Task: estimate the PBE0 with 32% exact exchange result for Rb$_{2}$PbCl$_{6}$ [Fm$\bar{3}$m, No. 225] (share: 32).
Answer: PBE0 bandgap (32% HF exchange) 3.55 eV